First-principles data

Q: What does DD-r2SCANH with spin-orbit coupling give for LuCuS2 (P3m1)?
A: The energy by which the lowest direct gap exceeds the band gap with the DD-r2SCANH functional is 0.63 eV.

Q: What does r²SCAN give for Ta<sub>3</sub>Zn<sub>3</sub>N (Fd-3m)?
A: The crystallographic density D<sub>x</sub> is 12.93 g/cc, the decomposition energy ΔE<sub>d</sub> (compound minus competing phases) is -1 meV atom⁻¹, the energy of cohesion is 5.27 eV per atom and the D(E<sub>F</sub>) is 0.52 per eV per atom.

Q: What does r²SCAN give for Ti<sub>8</sub>AlC<sub>4</sub> (I4/m)?
A: The crystallographic density D<sub>x</sub> is 4.36 g/cc, the decomposition energy ΔE<sub>d</sub> (compound minus competing phases) is 34 meV atom⁻¹, the energy of cohesion is 6.25 eV per atom and the D(E<sub>F</sub>) is 0.59 per eV per atom.

Q: What does a search for surface states (r2SCAN) give for InAlP<sub>2</sub> (I-42d) (face: (1 0 2))?
A: The calculated total extent of surface states into the band gap is 0.39 eV, the calculated in-gap extent of occupied surface states above the bulk VBM is 0.00 eV and the calculated in-gap extent of unoccupied surface states below the bulk CBM is 0.39 eV.

Q: What does r2SCAN+rVV10 give for the TiNbMo(0 1 0) surface (Fmm2)?
A: The vacuum work function is 4.74 eV.

Q: What does a fit to the RPA's screening (on r2SCAN's bands) give for Li<sub>2</sub>SiO<sub>3</sub> (Cmc2<sub>1</sub>)?
A: The inverse screening length μ is 1.41 Å⁻¹.

Task: estimate the r²SCAN result for Tb<sub>2</sub>AlTe (Cmcm) (remark: 4f moments left out).
Answer: magnetic moment per atom 0.00 Bohr magnetons per atom

Task: estimate the the study of adsorption in BEEF-vdW (on RPBE's structures) result for the Sc<sub>3</sub>ZnO(1 3 0) surface (Cmcm) (slab: large).
Answer: standard deviation of the hydrogen adsorption energy over the BEEF-vdW ensemble 0.12 eV

Q: What does r²SCAN give for the CuAsTe(1 0 0) surface (Pnma)?
A: The vacuum work function is 4.44 eV.

Task: estimate the r²SCAN result for TaV<sub>5</sub>C<sub>3</sub> (C2/m) (remark: 32% if the elements aren't told apart).
Answer: Wulff area fraction of the main facet family 19 %

Q: What does r2SCAN+U give for MoSi<sub>2</sub>O<sub>6</sub> (C2/c)?
A: The crystallographic density D<sub>x</sub> is 3.73 g/cc and the decomposition energy ΔE<sub>d</sub> (compound minus competing phases) is 85 meV atom⁻¹.

Task: estimate the r²SCAN result for NaErTi<sub>2</sub>O<sub>6</sub> (Pmn2<sub>1</sub>) (remark: 4f moments left out).
Answer: magnetic moment per atom 0.00 Bohr magnetons per atom

Task: estimate the r²SCAN result for ScRuZn<sub>2</sub> (Fm-3m).
Answer: V/N 15.1 Å3/atom

Task: estimate the r2SCAN+U+rVV10 result for Ni<sub>9</sub>O<sub>10</sub> (P-1).
Answer: magnetic moment per atom 0.00 Bohr magnetons per atom

Task: estimate the r2SCAN+U result for the inverse spinel MgFe<sub>2</sub>O<sub>4</sub>(2 1 1) surface (P4<sub>1</sub>22) (remark: may be polar).
Answer: surface energy σ 1.62 J/m²

Q: What does r²SCAN give for Ta<sub>3</sub>SiN (Cmcm)?
A: The shear modulus is 132 GPa and the elastic modulus is 339 GPa.

Task: estimate the r2SCAN+rVV10 result for NbO(AsO<sub>4</sub>) (P4/n).
Answer: crystallographic density D<sub>x</sub> 4.79 g/cc, decomposition energy ΔE<sub>d</sub> (compound minus competing phases) -53 meV atom⁻¹ and energy of cohesion 5.60 eV per atom

Q: What does r2SCAN+rVV10 give for SnGeO<sub>4</sub> (Cmmm)?
A: The K<sub>0</sub> is 236 GPa.

Q: What does r²SCAN give for the (301) surface of Sr2RuNbO6 (I4/m)?
A: The surface energy σ is 1.46 J/m².

Task: estimate the r2SCAN+U result for a neutral Cr vacancy in CuCrTeO6 (P42nm) (Cr-rich).
Answer: energy of formation 9.76 eV

Q: What does r²SCAN give for BaCaAg<sub>2</sub> (Pmma)?
A: The shear modulus is 12 GPa and the elastic modulus is 32 GPa.

Task: estimate the r²SCAN result for Sr<sub>2</sub>Cu<sub>3</sub> (Cmcm).
Answer: K<sub>0</sub> 33 GPa

Task: estimate the r2SCANh result for Sc<sub>6</sub>MoO<sub>12</sub> (R-3).
Answer: magnetic moment per atom 0.00 Bohr magnetons per atom

Q: What does r2SCAN, against HSE06's band edges give for Mg vacancy in Mg2GeO4 (Fd-3m)?
A: The energy separation between the deepest defect level and the nearest band edge is 2.45 eV.